DFT results

When the reaction TiF4* + SiI3* → TiF3* + SiFI3* on Si-terminated C54-TiSi2(111) is calculated with optB88-vdW//rev-vdW-DF2 (remark: the same calculation in rev-vdW-DF2 missed its lab check; DFT didn't follow the whole path; further bonds break past the saddle), the activation barrier from the separately adsorbed reactants is 0.77 eV. When an unsupported (101) nanosheet comprising 8 cationic layers of orthorhombic Pca21-ZrO2 (c as the polar axis, biaxial strain of -1.5%, OH⁻/H⁺ adsorbed on the positive/negative polar surfaces, 1 each per 36 Å²) is calculated with r2SCAN+rVV10 (remark: not checked against measurements), the mean bond length in cation layer 7 (counted from the polarization's positive face) is 2.128 Å and the mean bond length in cation layer 8 (counted from the polarization's positive face) is 2.074 Å. We ran r2SCAN meta-GGA on an O atom (neighbours In at 2.11 Å (which has 3 O), In at 2.19 Å (6 O), In at 2.21 Å (6 O), In at 2.33 Å (6 O); 3.4 Å from the defect) at an O vacancy (charge +1; the missing O was bonded to 3 In and 1 Zn; nearest metals In at 2.2 Å, In at 2.2 Å, Zn at 2.7 Å, In at 2.8 Å and Zn at 3.7 Å) in a-InGaZnO (In:Ga:Zn = 10:1:1) (remark: not checked against measurements; a learned potential made the glass; this form is never the stable one in HSE06) and found that its isotropic ¹⁷O hyperfine coupling is -35.5 MHz, its principal ¹⁷O hyperfine value (smallest in size) is -25.5 MHz, its principal ¹⁷O hyperfine value (middle in size) is -25.7 MHz and its principal ¹⁷O hyperfine value (largest in size) is -55.3 MHz. When an O atom (bonded to 2 Ga and 1 Zn; 1.91 Å from the defect) at interstitial H (charge -1; as a hydroxyl; nearest metals Ga at 2.5 Å, Ga at 2.5 Å, Zn at 2.9 Å, Ga at 3.0 Å and Ga at 3.2 Å) in amorphous gallium zinc oxide with an atomic Ga:Zn ratio of 2:1 is calculated with HSE06 on r2SCAN geometries (remark: such values missed their lab check; a learned potential made the glass; metals trap two of the electrons, and in HSE06 such forms are almost never as stable as charge +1; includes a lasting rearrangement of the glass), the quadrupole coupling C_Q of ¹⁷O is 3.88 MHz. We ran PBE0-D3(BJ)/SMD//B3LYP-D4 on the reaction CH3C(O)OOH + SiF(SiH3)3 → CH3COOH + SiF(SiH3)2(OSiH3) in aqueous solution (purely implicit solvation in pure water, undissociated molecules at 1 M) (remark: checked against only a few measurements) and found that its Gibbs energy of reaction at 25 °C is -491.4 kJ/mol. When Al(CH3CH(CH2)CH3)3* + NiCl2* → Al(CH3CH(CH2)CH3)3Cl* + NiCl* on the Al/Ni-terminated NiAl(110) surface is calculated with RPBE//rev-vdW-DF2 (remark: DFT didn't follow the whole path), the activation barrier from the separately adsorbed reactants is 0.65 eV. We ran harmonic transition-state theory on optB88-vdW//rev-vdW-DF2 on CH3NC(ads) → CH2NC(ads) + H(ads) on Si-terminated RhSi(011) (MnP type, axes b < a < c) (remark: the same calculation in rev-vdW-DF2 missed its lab check on barriers) and found that its log10 of the forward rate constant in s⁻¹ (200 °C) is 1.1, its log10 of the forward rate constant in s⁻¹ (300 °C) is 3.2, its log10 of the forward rate constant in s⁻¹ (400 °C) is 4.7 and its log10 of the backward rate constant in s⁻¹ (300 °C, per site at unit coverages) is 3.5. When an isolated neutral In–Re atom pair (lowest-energy state found, separate α and β spatial orbitals) is calculated with scalar-relativistic r2SCAN, the net number of unpaired spins (0.4 Å apart) is 4, the net number of unpaired spins (0.45 Å apart) is 2, the net number of unpaired spins (0.7 Å apart) is 0.00, the net number of unpaired spins (0.8 Å apart) is 0.00, the net number of unpaired spins (0.9 Å apart) is 2 and the net number of unpaired spins (1 Å apart) is 2.